amorphous InGaZnO4 (cooled at 3 K/ps), O atom (bonded to 1 Ga and 2 Zn at 1.81 to 1.89 Å), defect-free, quenched sample 4 by r²SCAN (remark: such values missed their lab check; a learned potential made the glass) -> quadrupole coupling C_Q of ¹⁷O 4.55 MHz, field-gradient asymmetry η 0.72
amorphous In-Ga mixed oxide with a molar In-to-Ga ratio of 3:1, O atom (bonded to 2 In and 1 Ga; 1.89 Å from the defect) at interstitial H (charge +1; as a hydroxyl; nearest metals In at 2.4 Å, Ga at 2.6 Å, In at 2.7 Å, In at 2.9 Å and Ga at 3.2 Å) by HSE06 on r2SCAN geometries (remark: such values missed their lab check; a learned potential made the glass) -> quadrupole coupling C_Q of ¹⁷O 2.88 MHz
amorphous In-Ga-Zn oxide (In:Ga:Zn = 5:1:3), O atom (bonded to 3 In and 1 Zn; 2.73 Å from the defect) at an O vacancy holding two H (charge +2; as one H on metal and a hydroxyl; the missing O was bonded to 3 In and 1 Zn; nearest metals In at 2.1 Å, In at 2.1 Å, In at 2.6 Å, Zn at 2.7 Å and In at 3.6 Å) by HSE06 on r2SCAN geometries (remark: such values missed their lab check; a learned potential made the glass; includes a lasting rearrangement of the glass) -> quadrupole coupling C_Q of ¹⁷O 3.84 MHz
In$_2$O$_3$ (amorphous), O atom (bonded to 3 In at 2.04 to 2.21 Å), pristine structure from quench run 4 by HSE06 on r2SCAN geometries (remark: such values missed their lab check; a learned potential made the glass) -> quadrupole coupling C_Q of ¹⁷O -4.53 MHz